At the r2SCAN level, trigonal Ga₃₂Al₁₅AsO₇₂ (P3) shows a magnetization M of 0.00 μ_B/atom.
At the HSE06 level, tetragonal LiBeP (P4/nmm) (anion: P) shows a hydrolysis energy (forming PH₃) of -2.11 eV per H₂O.
At the r²SCAN+rVV10 level, hexagonal Ti₂Ge (P6̄2m) shows a magnetization M of 0.00 μ_B/atom.
At the HSE06 level, monoclinic Pb₄Zr₃TiO₁₂ (Pm) shows a theoretical energy band gap of 3.92 eV.
At the HSE06, as a correction to r²SCAN+U+rVV10 level, an orthorhombic YCrO₃(121) slab shows an ionization potential from the HSE06 hybrid functional of 6.66 eV and a HSE06 electron affinity of the most stable surface of 2.23 eV.
At the r²SCAN, harmonic level, monoclinic Ir₂Ge₅ (C2/c) shows a frequency of the lowest-lying optic mode at the Brillouin-zone centre (r²SCAN, imaginary taken as negative) of 67 1/cm, a highest optical phonon frequency at the Gamma point calculated with r2SCAN without LO/TO splitting of 269 1/cm, a lowest cell-doubling phonon frequency (r2SCAN, negative if imaginary) of 40 1/cm, a softest unstable phonon frequency calculated with the r2SCAN functional (negative, or 0 if there is none) of 0 1/cm, an upper limit of the r2SCAN phonon spectrum of 272 1/cm and a mode-averaged phonon frequency ω_avg from the r2SCAN meta-GGA of 156 1/cm.
At the HSEsol level, Zn8Ge8Sb15As (C2) shows a magnetization M of 0.00 μ_B/atom.
At the r2SCAN level, LaPt6B2 (P6/mmm) shows an elongation of the Wulff shape of 1.1, an equilibrium crystal shape (ECS) flatness of 1, a relative area of the most exposed facet family in the Wulff construction of 40 %, a surface energy weighted by Wulff facet area fractions of 1.647 J/m², a formation energy ΔEf for a 5 nm crystallite of -0.542 eV atom⁻¹ and an equilibrium crystal shape (ECS) sphericity Ψ of 0.95.